{"formula": "Tl2SeO3", "sg": "P-3", "xc": "DD-r2SCANH with spin-orbit coupling", "excess of the least direct gap over the band gap by DD-r2SCANH [eV]": 0.21}
{"formula": "Cs2TiSnW2O8(AsO4)2", "sg": "No. 1", "xc": "DD-r2SCANH with spin-orbit coupling", "excess of the least direct gap over the band gap by DD-r2SCANH [eV]": 0.01}